Computed values

Calculations on the aqueous complexation reaction [NiF(H₂O)₅]⁺ + F⁻ = [NiF₂(H₂O)₄]⁰ + H₂O with LC-ωPBE-D3(BJ)/SMD//B3LYP-D4 with no outer waters (remark: the same calculation in ωB97M-V/SMD missed its lab check; the method's mean absolute error on like measurements is 8.8 log units) yield a log10 of the binding constant at 25 °C of 9.6.